First-principles data

We ran PBEsol+DMFT on a freestanding sheet of MgV₂Cl₆ (C2/m, no. 12) (1 layer) (remark: not the ground state) and found that its long-time d-shell moment in the paramagnet (maximum over sites) is 2.971 μ_B and its largest instantaneous d-shell moment m_inst is 3.046 μ_B. When a (100)-oriented surface of InAlAsSb (Pmn2₁, no. 31) (15.1 Å film) is calculated with DFT-r2SCAN, the surface energy γ is 0.54 J m⁻².